compound  symmetry  experimental value  functional  result
RbCuS  Cmcm  -  r2SCAN+rVV10  mass density 3.14 g/cm³; decomposition energy (negative if stable) 44 meV atom⁻¹; cohesive energy (E_coh) 3.49 eV/atom
Hg2HfCl6  P-1  -  rev-vdW-DF2  mass density 5.61 g/cm³
Sr3Cu2O4Br2  I4/mmm  -  vdW-DF-cx  mass density 5.45 g/cm³; decomposition energy (negative if stable) -4 meV atom⁻¹; density of states at the Fermi level 0.14 per eV per atom
Pr2MgAu4Hg2  R-3m  -  r²SCAN  mass density 12.08 g/cm³; density of states at the Fermi level 0.59 per eV per atom
NaHgBi  P63mc  -  r²SCAN  mass density 8.49 g/cm³; decomposition energy (negative if stable) 7 meV atom⁻¹; cohesive energy (E_coh) 1.55 eV/atom; density of states at the Fermi level 0.08 per eV per atom
Sr3(CN2)F4  Cmmm  -  r²SCAN  mass density 3.85 g/cm³; cohesive energy (E_coh) 5.46 eV/atom
LaIO4  Pc  -  r2SCAN+D4  mass density 5.91 g/cm³; decomposition energy (negative if stable) 24 meV atom⁻¹
LiBiCl4  P-1  -  r2SCAN+rVV10  mass density 4.13 g/cm³; decomposition energy (negative if stable) 28 meV atom⁻¹; cohesive energy (E_coh) 3.06 eV/atom
RbNaO  P63/mmc  -  r2SCAN+rVV10  mass density 3.73 g/cm³; cohesive energy (E_coh) 2.80 eV/atom
Na3Sr3GaP4  P63mc  -  r²SCAN  mass density 3.11 g/cm³; decomposition energy (negative if stable) -24 meV atom⁻¹; cohesive energy (E_coh) 3.23 eV/atom
Ti3AlC  Pm-3m  -  r²SCAN  mass density 4.19 g/cm³; decomposition energy (negative if stable) -15 meV atom⁻¹; cohesive energy (E_coh) 5.72 eV/atom; density of states at the Fermi level 0.53 per eV per atom
URh2Pd  P4/mmm  -  r²SCAN  mass density 13.95 g/cm³; decomposition energy (negative if stable) 34 meV atom⁻¹; cohesive energy (E_coh) 5.77 eV/atom; density of states at the Fermi level 1.34 per eV per atom
Sc5Tl3  I4/mcm  -  r²SCAN  mass density 7.39 g/cm³; decomposition energy (negative if stable) 8 meV atom⁻¹; cohesive energy (E_coh) 3.67 eV/atom; density of states at the Fermi level 0.37 per eV per atom
Y2Ir2Ge3As  Immm  -  r²SCAN  mass density 9.36 g/cm³; cohesive energy (E_coh) 5.51 eV/atom; density of states at the Fermi level 0.37 per eV per atom
Cs2ZrSeCl4  Immm  -  r²SCAN  mass density 3.11 g/cm³; decomposition energy (negative if stable) 27 meV atom⁻¹; cohesive energy (E_coh) 3.99 eV/atom
Cs[B(OH)3]Cl  P3  -  r²SCAN  mass density 2.55 g/cm³; cohesive energy (E_coh) 4.37 eV/atom
KSrBr3  R-3  -  r2SCAN+rVV10  mass density 3.19 g/cm³; decomposition energy (negative if stable) 47 meV atom⁻¹; cohesive energy (E_coh) 3.68 eV/atom
Ge2ON2  Pbcn  -  r²SCAN  mass density 4.55 g/cm³; decomposition energy (negative if stable) 16 meV atom⁻¹; cohesive energy (E_coh) 4.68 eV/atom
V5Ni3P4  Pm  -  r²SCAN  mass density 6.50 g/cm³; decomposition energy (negative if stable) 22 meV atom⁻¹; cohesive energy (E_coh) 5.05 eV/atom; density of states at the Fermi level 0.63 per eV per atom
γ''-NbNi3  -  -  r²SCAN  mass density 9.26 g/cm³; decomposition energy (negative if stable) 7 meV atom⁻¹; cohesive energy (E_coh) 5.37 eV/atom; density of states at the Fermi level 0.38 per eV per atom
ordered K0.25Li0.75TaO3  Im-3  -  r2SCAN+rVV10  mass density 7.42 g/cm³; cohesive energy (E_coh) 6.62 eV/atom
Y3Ni3Ga  Cmcm  -  r2SCAN+rVV10  mass density 6.51 g/cm³; decomposition energy (negative if stable) 11 meV atom⁻¹; cohesive energy (E_coh) 4.89 eV/atom; density of states at the Fermi level 0.70 per eV per atom
Nb2Ga2C  R-3m  -  r²SCAN  mass density 7.17 g/cm³; cohesive energy (E_coh) 5.70 eV/atom; density of states at the Fermi level 0.40 per eV per atom
TaSbO4  Pna21  density = 7.53 g/cm³ (stibiotantalite, calculated from X-ray cell)  r2SCAN+rVV10  mass density 7.63 g/cm³; decomposition energy (negative if stable) -40 meV atom⁻¹; cohesive energy (E_coh) 6.23 eV/atom